Computed values

compound & space group & theory & remark & bulk elastic modulus [GPa] \\
\hline
trigonal RbScSbH & P3m1 & SevenNet-0+D3(BJ) (machine-learned potential) & - & 22 \\
KGaSnSeS3 & P1 & LDA & - & 20 \\
tetragonal CdIn2SiAs4 & I-42m & PET-OMAD-S (machine-learned potential) & - & 58 \\
tetragonal ScMgAu2 & P4/mmm & HSE & - & 89 \\
tetragonal Ti5Fe & P4/mmm & GGA-PBEsol & - & 134 \\
hexagonal HfPdSi & P-6m2 & HSE & - & 174 \\
orthorhombic PdInSb & Fmmm & MACE-MPA-0 (machine-learned potential) & - & 79 \\
orthorhombic Mg4Sc4ZnCu & Cmmm & GGA-PBEsol & doubtful: it relaxed to a cell whose proportions differ from the given one's by over 8% & 55 \\
Mg4Cu4AsP3 & I4mm & GGA-PBEsol & - & 95 \\
HgZn4Te5 & P3m1 & GGA-PBEsol & - & 48 \\
cubic VMo & Fd-3m & GGA-PBEsol & - & 241 \\
monoclinic AcInSe2 & P2_1/m & GGA-PBEsol & - & 55 \\